First-principles data

With DFT (PBE), we obtain for CdMg2O8SnZn4 (P1) (remark: doubtful: it includes the strain energy of another functional's geometry) a ΔE_mix vs. P1 MgCdZn2O4 and P1 MgSnZn2O4 of -12.98 meV atom⁻¹.